[rev-vdW-DF2] reaction Al(CH₃)₂Cl* + TaCl₅* → Al(CH₃)₂Cl₂* + TaCl₄* on the Al-terminated Al₃Ta(110) surface (remark: further bonds break past the saddle): d_TS(Ta-Cl), breaking bond = 3.15 Å, d(Al–Cl) at the transition state for the incipient bond = 3.00 Å, transition-state imaginary-mode wavenumber with immobile slab atoms, sign dropped = 51 cm^-1, net charge on the adsorbate at the saddle point (Bader partitioning) = -2.88 e, ZPE(TS) − ZPE(reactant state) = -0.01 eV
[rev-vdW-DF2] chlorine transfer from adsorbed Ta(NH₂)Cl to the N-terminated ε-TaN(10-11) surface to form adsorbed Ta(NH₂): d_TS(Ta-Cl), breaking bond = 3.09 Å, transition-state imaginary-mode wavenumber with immobile slab atoms, sign dropped = 87 cm^-1, net charge on the adsorbate at the saddle point (Bader partitioning) = 0.20 e, ZPE(TS) − ZPE(reactant state) = -0.02 eV